O_i in a-InGaZnO4 (quench rate 270 K/ps), at a site where it rests at charge 0 as a peroxide ion, with O bonded to Zn at 1.91 Å, Ga at 2.05 Å, and O bonded to Ga at 1.98 Å, Zn at 1.99 Å by HISS (remark: a learned potential made the glass; not checked against measurements, and a related check on crystals missed; a single hole may be bound too weakly; one site in one model) → charge-state transition level (0/-) under the CBM 1.69 eV, charge-state transition level (-/2-) under the CBM 1.61 eV, charge-state transition level (0/-) referenced to the VBM 1.68 eV, charge-state transition level (-/2-) referenced to the VBM 1.76 eV